Simulation summary

Formula, Symmetry, Method, Result
InZn3Se3S, "P4/mmm, No. 123", DFT (r2SCAN), density of states N(E) averaged over approximately EF ± 0.4 eV 0.124 states/eV per atom; Γ-point frequency of the computational cell's topmost phonon branch 264.6 cm^-1
ordered Na0.25Li0.75H2OCl, "C2/m, No. 12", SevenNet-0 (machine-learned potential), polycrystalline transverse sound velocity 2.486 km s⁻¹; Debye temperature from elastic constants 358.5 K